First-principles data

When an Ir interstitial defect (Ir_i) in α-quartz SiO2 (charge +2, spin 1/2, about C1 symmetry, nucleus: O with 2 Si at 1.68 to 1.70 Å and 1 Ir at 2.19 Å, 2.19 Å from the atom with the most spin) is calculated with r²SCAN on HSE06 geometries (remark: in a test radical the isotropic part was over 25% off the all-electron value), the ¹⁷O isotropic hyperfine coupling constant is -2.31 MHz and the ¹⁷O anisotropic HFCC A_aniso (A∥ = A_iso + 2A_aniso) is -0.82 MHz.